DFT results

Formula & Case & Functional & Remark & ΔE_diss(0 K) [eV] \\
\hline
the gas-phase dissociation GaCl3(OMe2) → GaCl3 + Me2O & - & B2GP-PLYP-D3(BJ)//ωB97X-D3(BJ) & not checked against measurements & 1.12 \\
gas-phase dissociation Ti(OEt) → Ti + OEt & - & ωB97M-V//ωB97X-D3(BJ) & not checked against measurements; a ground state's spin is unsure; a structure keeps a stray imaginary mode & 3.77 \\
gas-phase dissociation In(OiPr)3 → In(OiPr)2 + OiPr & - & B2GP-PLYP-D3(BJ)//ωB97X-D3(BJ) & not checked against measurements & 3.16 \\
gas-phase diatomic GaH dissociating to Ga + H & - & CCSD(T)//ωB97X-D3(BJ) & not checked against measurements & 2.80 \\
gas-phase dissociation nBu → nPr + CH2 & parent molecule: butyl radical & ωB97M-V//ωB97X-D3(BJ) & not checked against measurements & 4.20 \\
gas-phase dissociation RuCpMe(CO) → RuCp(CO) + CH3 & - & B2GP-PLYP-D3(BJ)//ωB97X-D3(BJ) & not checked against measurements & 2.60 \\
Cl atom loss from gaseous InCl₂(NH₃) to form InCl(NH₃) & - & ωB97M-V//ωB97X-D3(BJ) & not checked against measurements & 2.33 \\
gas-phase dissociation GeH2(tBu) → GeH(tBu) + H & - & r2SCAN-D4//ωB97X-D3(BJ) & not checked against measurements & 2.58 \\
the gas-phase dissociation AlMe2(CH2tBu) → AlMe(CH2tBu) + CH3 & - & r2SCAN-D4//ωB97X-D3(BJ) & not checked against measurements & 3.23 \\
H atom loss from gaseous SbHF to form SbF & - & CCSD(T)//ωB97X-D3(BJ) & not checked against measurements & 2.52 \\
gas-phase dissociation AsH2(OtBu) → AsH2 + OtBu & - & CCSD(T)//ωB97X-D3(BJ) & not checked against measurements & 2.87 \\
O atom loss from gaseous SiOBr to form SiBr & - & PBE0-D3(BJ)//ωB97X-D3(BJ) & not checked against measurements & 5.49 \\